{"formula": "P-6m2 GaSe(0001) on P4mm PbTiO3(100)", "xc": "r²SCAN+rVV10 with HSE06 band edges", "valence band lineup (GaSe measured from PbTiO3) [eV]": 0.492, "conduction band lineup (GaSe measured from PbTiO3) [eV]": -0.585}
{"formula": "cubic PbSe (110)/perovskite CaSnO3 (100) junction", "xc": "r²SCAN+rVV10 with HSE06 band edges", "valence band lineup (PbSe measured from CaSnO3) [eV]": 3.12, "conduction band lineup (PbSe measured from CaSnO3) [eV]": -0.775}
{"formula": "I-43d Bi4Ge3O12(100) on Fm-3m Rb2O(100)", "xc": "r²SCAN+rVV10 with HSE06 band edges", "valence band lineup (Bi4Ge3O12 measured from Rb2O) [eV]": -2.15, "conduction band lineup (Bi4Ge3O12 measured from Rb2O) [eV]": -0.317}
{"formula": "hexagonal BN (0001)/tetragonal KInTe2 (100) junction", "xc": "r²SCAN+rVV10 with HSE06 band edges", "valence band lineup (BN measured from KInTe2) [eV]": -0.884, "conduction band lineup (BN measured from KInTe2) [eV]": 3.02}
{"formula": "R-3m RbErO2(0001) on Fm-3m HfO2(111)", "xc": "r²SCAN+rVV10 with HSE06 band edges", "remark": "4f levels left out", "valence band lineup (RbErO2 measured from HfO2) [eV]": 4.20, "conduction band lineup (RbErO2 measured from HfO2) [eV]": 3.86}
{"formula": "Imma Zn2SnO4(101) [spinel (111)] on R3m MoS2(0001)", "xc": "r²SCAN+rVV10 with HSE06 band edges", "valence band lineup (Zn2SnO4 measured from MoS2) [eV]": -0.171, "conduction band lineup (Zn2SnO4 measured from MoS2) [eV]": 1.23}
{"formula": "F-43m TaRuSb(110) on F-43m BP(110)", "xc": "r²SCAN+rVV10 with HSE06 band edges", "valence band lineup (TaRuSb measured from BP) [eV]": -0.0720, "conduction band lineup (TaRuSb measured from BP) [eV]": -0.775}
{"formula": "orthorhombic HfGeTe4 (010)/cubic RbCaF3 (110) junction", "xc": "r²SCAN+rVV10 with HSE06 band edges", "valence band lineup (HfGeTe4 measured from RbCaF3) [eV]": 4.90, "conduction band lineup (HfGeTe4 measured from RbCaF3) [eV]": -3.17}
{"formula": "cubic InP (110)/tetragonal CuGaS2 (101) junction, coincidence cell 2", "xc": "r²SCAN+rVV10 with HSE06 band edges", "valence band lineup (InP measured from CuGaS2) [eV]": 0.225, "conduction band lineup (InP measured from CuGaS2) [eV]": -0.577}
{"formula": "R-3c RhF3(10-14) on I4/mmm SrO2(001)", "xc": "r²SCAN+rVV10 with HSE06 band edges", "valence band lineup (RhF3 measured from SrO2) [eV]": 0.575, "conduction band lineup (RhF3 measured from SrO2) [eV]": -0.927}
{"formula": "cubic SrTe (100)/tetragonal SnO2 (110) junction, coincidence cell 2", "xc": "r²SCAN+rVV10 with HSE06 band edges", "valence band lineup (SrTe measured from SnO2) [eV]": 3.05, "conduction band lineup (SrTe measured from SnO2) [eV]": 2.39}
{"formula": "tetragonal KN3 (100)/TiO2 (100) (P4_2/mnm) junction, coincidence cell 2", "xc": "r²SCAN+rVV10 with HSE06 band edges", "valence band lineup (KN3 measured from TiO2) [eV]": 1.33, "conduction band lineup (KN3 measured from TiO2) [eV]": 3.47}